Simulation summary

Zr3TiSe4 [Fdd2] | SCAN+rVV10 | computed band gap: 0.00 eV
Li2CuPS4 [Pc] | LC-ωPBE | computed band gap: 8.42 eV
Zr3Pt2NiGe3 [P3m1], under biaxial strain of -0.5% in the (11-20) plane | r²SCAN-L | computed band gap: 0.88 eV
Ca3NiTiO6 [R-3c], at the lattice parameters of Ca3NiMnO6 | DFT-HSE06 | computed band gap: 4.54 eV
dibismuth triselenide (Bi2Se3) [P31c] | TASK | computed band gap: 1.56 eV; vs measured: Bi2Se3 (tetradymite, R-3m): band gap = 0.27 eV (298 K)
In3Ag2Co2Sb3 [P3m1] | DFT-r2SCAN | computed band gap: 0.00 eV
La2CuIrAs2O2 [P-4m2], under biaxial strain of -1.5% in the (001) plane | DFT-HSE06 | computed band gap: 0.00 eV
Rb2Na2Pb4SbAs3 [Cm], under biaxial strain of +1% in the (001) plane | DFT-HSE06 | computed band gap: 0.59 eV